compound & theory & valence offset (film less substrate) [eV] & conduction offset (film less substrate) [eV] \\
\hline
NaI(110) on a Ca$_2$Sn(100) substrate & r2SCAN+rVV10 with HSE06 band edges & -3.27 & 0.82 \\